Calculated properties

* vacancy-compensated layered hexagonal AlN (buckling fixed at zero, 12.5 cation% Ca, 4.17% of N sites vacant), relaxed lattice parameters and positions (zero stress), one Al42Ca6N46 SQS, no configurational averaging: GGA-PBEsol (remark: not checked against measurements) energy difference from the wurtzite phase, E − E_wurtzite 148.4 meV per formula unit
* sphalerite-structure AlN:(Be,Si) with 25 at.% Be and 25 at.% Si relative to all cations, relaxed lattice parameters and positions (zero stress), one Al24Be12Si12N48 SQS, no configurational averaging: HSE06 on r2SCAN+rVV10 geometries (remark: not checked against measurements) energy difference from the wurtzite phase, E − E_wurtzite 16.7 meV per formula unit
* layered hexagonal phase of AlN containing gallium at 4.17% and lanthanum at 4.17% of the cation sites, constrained to stay flat, relaxed lattice parameters and positions (zero stress), one Al44Ga2La2N48 SQS, no configurational averaging: r2SCAN+rVV10 (remark: not checked against measurements) energy difference from the wurtzite phase, E − E_wurtzite 276.6 meV per formula unit
* cubic rocksalt (B1) ZnO with sodium and aluminum substituting 25% and 25% of the cations, respectively, relaxed lattice parameters and positions (zero stress), one Zn24Na12Al12O48 SQS, no configurational averaging: LDA (remark: the same calculation in r2SCAN+rVV10 missed its lab check) energy difference from the wurtzite phase, E − E_wurtzite -57.5 meV per formula unit
* cubic rocksalt (B1) GaN with lithium and hafnium substituting 8.33% and 16.7% of the cations, respectively, relaxed lattice parameters and positions (zero stress), one Ga36Hf8Li4N48 SQS, no configurational averaging: HSE06 on r2SCAN+rVV10 geometries (remark: the same calculation in r2SCAN+rVV10 missed its lab check) energy difference from the wurtzite phase, E − E_wurtzite 515.8 meV per formula unit
* zinc blende ZnO with Li on 16.7% of the cation sites and Ga on 16.7% of the cation sites, stress-free, one quasi-random Zn32Li8Ga8O48 cell: GGA-PBEsol (remark: not checked against measurements) energy difference from the wurtzite phase, E − E_wurtzite -3.8 meV per formula unit
* B1-phase AlN with Dy occupying 25% of cation sites, relaxed lattice parameters and positions (zero stress), one Al36Dy12N48 SQS, no configurational averaging: r2SCAN+rVV10 (remark: this method missed its lab check) energy difference from the wurtzite phase, E − E_wurtzite 368.0 meV per formula unit
* sphalerite-structure AlN:(Mg,Ge) with 25 at.% Mg and 25 at.% Ge relative to all cations, relaxed lattice parameters and positions (zero stress), one Al24Mg12Ge12N48 SQS, no configurational averaging: r2SCAN+rVV10 (remark: not checked against measurements) energy difference from the wurtzite phase, E − E_wurtzite 41.2 meV per formula unit
* sphalerite-structure Al0.67Sc0.33N:(Ca,Si) with 8.33 at.% Ca and 8.33 at.% Si relative to all cations, relaxed lattice parameters and positions (zero stress), one Al24Sc16Si4Ca4N48 SQS, no configurational averaging: r2SCAN+rVV10 (remark: not checked against measurements) energy difference from the wurtzite phase, E − E_wurtzite 88.6 meV per formula unit
* rock salt ZnO with Mn on 25% of the cation sites, stress-free, one quasi-random Zn36Mn12O48 cell: HSE06 on r2SCAN+rVV10 geometries (remark: the same calculation in r2SCAN+rVV10 missed its lab check; an electronic state is unsure; a structure has almost no gap, so the k-mesh may be too coarse) energy difference from the wurtzite phase, E − E_wurtzite 200.2 meV per formula unit
* ZB GaN containing 25% chromium (cation basis), relaxed lattice parameters and positions (zero stress), one Ga36Cr12N48 SQS, no configurational averaging: GGA-PBEsol (remark: not checked against measurements; a structure has almost no gap, so the k-mesh may be too coarse) energy difference from the wurtzite phase, E − E_wurtzite -16.5 meV per formula unit
* ZB BeO containing 33.3% zinc (cation basis), relaxed lattice parameters and positions (zero stress), one Be32Zn16O48 SQS, no configurational averaging: r²SCAN (remark: not checked against measurements) energy difference from the wurtzite phase, E − E_wurtzite 0.3 meV per formula unit
* layered hexagonal phase of AlN containing strontium at 8.33% and germanium at 8.33% of the cation sites, constrained to stay flat, relaxed lattice parameters and positions (zero stress), one Al40Sr4Ge4N48 SQS, no configurational averaging: LDA (remark: not checked against measurements) energy difference from the wurtzite phase, E − E_wurtzite 274.5 meV per formula unit
* rock salt GaN with Li on 8.33% of the cation sites and Zr on 16.7% of the cation sites, stress-free, one quasi-random Ga36Zr8Li4N48 cell: GGA-PBEsol (remark: the same calculation in r2SCAN+rVV10 missed its lab check) energy difference from the wurtzite phase, E − E_wurtzite 435.8 meV per formula unit
* sphalerite-structure AlN:(Mg,W) with 12.5 at.% Mg and 4.17 at.% W relative to all cations, relaxed lattice parameters and positions (zero stress), one Al40Mg6W2N48 SQS, no configurational averaging: r²SCAN (remark: not checked against measurements) energy difference from the wurtzite phase, E − E_wurtzite 53.2 meV per formula unit
* sphalerite-structure GaN:(Sr,Si) with 4.17 at.% Sr and 4.17 at.% Si relative to all cations, relaxed lattice parameters and positions (zero stress), one Ga44Sr2Si2N48 SQS, no configurational averaging: r2SCAN+rVV10 (remark: not checked against measurements) energy difference from the wurtzite phase, E − E_wurtzite 32.9 meV per formula unit
* layered hexagonal phase of AlN containing boron at 16.7% and lutetium at 16.7% of the cation sites, constrained to stay flat, relaxed lattice parameters and positions (zero stress), one Al32B8Lu8N48 SQS, no configurational averaging: r2SCAN+rVV10 (remark: not checked against measurements) energy difference from the wurtzite phase, E − E_wurtzite 222.5 meV per formula unit
* cubic rocksalt (B1) AlN with lithium and hafnium substituting 4.17% and 8.33% of the cations, respectively, relaxed lattice parameters and positions (zero stress), one Al42Hf4Li2N48 SQS, no configurational averaging: r2SCAN+rVV10 (remark: this method missed its lab check) energy difference from the wurtzite phase, E − E_wurtzite 233.2 meV per formula unit
* rock salt Al0.75Sc0.25N with Ca on 8.33% of the cation sites and Hf on 8.33% of the cation sites, stress-free, one quasi-random Al28Sc12Hf4Ca4N48 cell: GGA-PBEsol (remark: the same calculation in r2SCAN+rVV10 missed its lab check) energy difference from the wurtzite phase, E − E_wurtzite 30.2 meV per formula unit
* layered hexagonal phase of AlN containing strontium at 8.33% and silicon at 8.33% of the cation sites, constrained to stay flat, relaxed lattice parameters and positions (zero stress), one Al40Sr4Si4N48 SQS, no configurational averaging: HSE06 on r2SCAN+rVV10 geometries (remark: not checked against measurements) energy difference from the wurtzite phase, E − E_wurtzite 312.7 meV per formula unit
* sphalerite-structure AlN:(Ga,La) with 16.7 at.% Ga and 16.7 at.% La relative to all cations, relaxed lattice parameters and positions (zero stress), one Al32Ga8La8N48 SQS, no configurational averaging: GGA-PBEsol (remark: not checked against measurements; sensitive to the k-mesh or electronic state) energy difference from the wurtzite phase, E − E_wurtzite 27.1 meV per formula unit
* Ce-doped layered hexagonal ZnO with charge-compensating cation vacancies (Ce on 2.08%, vacancies on 2.08% of cation sites), layers held flat, relaxed lattice parameters and positions (zero stress), one Zn46CeO48 SQS, no configurational averaging: LDA (remark: not checked against measurements) energy difference from the wurtzite phase, E − E_wurtzite 125.4 meV per formula unit
* layered hexagonal polymorph of AlN (kept unbuckled) with yttrium on 8.33% of all metal sites (those of one basal plane filled before the adjacent plane is started), Al44Y4N48 supercell, cell shape and volume relaxed to zero stress: r²SCAN (remark: not checked against measurements) energy difference from the wurtzite phase, E − E_wurtzite 233.3 meV per formula unit
* zinc blende Al0.75Sc0.25N with Ca on 4.17% of the cation sites and Si on 4.17% of the cation sites, stress-free, one quasi-random Al32Sc12Si2Ca2N48 cell: GGA-PBEsol (remark: not checked against measurements) energy difference from the wurtzite phase, E − E_wurtzite 114.6 meV per formula unit
* zinc blende GaN with Be on 4.17% of the cation sites and Sn on 4.17% of the cation sites, stress-free, one quasi-random Ga44Be2Sn2N48 cell: GGA-PBEsol (remark: not checked against measurements) energy difference from the wurtzite phase, E − E_wurtzite 18.5 meV per formula unit
* layered hexagonal (held flat) Al0.75Sc0.25N with Zn on 8.33% of the cation sites and Ti on 8.33% of the cation sites, stress-free, one quasi-random Al28Sc12Ti4Zn4N48 cell: LDA (remark: not checked against measurements) energy difference from the wurtzite phase, E − E_wurtzite 32.2 meV per formula unit
* cubic rocksalt (B1) AlN with beryllium and hafnium substituting 8.33% and 8.33% of the cations, respectively, relaxed lattice parameters and positions (zero stress), one Al40Be4Hf4N48 SQS, no configurational averaging: LDA (remark: the same calculation in r2SCAN+rVV10 missed its lab check) energy difference from the wurtzite phase, E − E_wurtzite 165.7 meV per formula unit
* sphalerite-structure GaN:(Zn,Ge) with 16.7 at.% Zn and 16.7 at.% Ge relative to all cations, relaxed lattice parameters and positions (zero stress), one Ga32Zn8Ge8N48 SQS, no configurational averaging: r2SCAN+rVV10 (remark: not checked against measurements) energy difference from the wurtzite phase, E − E_wurtzite -11.8 meV per formula unit
* cubic rocksalt (B1) GaN with magnesium and germanium substituting 8.33% and 8.33% of the cations, respectively, relaxed lattice parameters and positions (zero stress), one Ga40Mg4Ge4N48 SQS, no configurational averaging: r2SCAN+rVV10 (remark: this method missed its lab check) energy difference from the wurtzite phase, E − E_wurtzite 756.9 meV per formula unit
* AlN in the layered hexagonal phase constrained to stay flat, with As replacing 4.17% of the anions, Al48N46As2 supercell, cell shape and volume relaxed to zero stress: GGA-PBEsol (remark: not checked against measurements) energy difference from the wurtzite phase, E − E_wurtzite 251.5 meV per formula unit
* layered hexagonal phase of GaN containing beryllium at 8.33% and silicon at 8.33% of the cation sites, constrained to stay flat, relaxed lattice parameters and positions (zero stress), one Ga40Be4Si4N48 SQS, no configurational averaging: LDA (remark: not checked against measurements) energy difference from the wurtzite phase, E − E_wurtzite 449.4 meV per formula unit
* sphalerite-structure AlN:(Be,Ge) with 8.33 at.% Be and 8.33 at.% Ge relative to all cations, relaxed lattice parameters and positions (zero stress), one Al40Be4Ge4N48 SQS, no configurational averaging: GGA-PBEsol (remark: not checked against measurements) energy difference from the wurtzite phase, E − E_wurtzite 19.2 meV per formula unit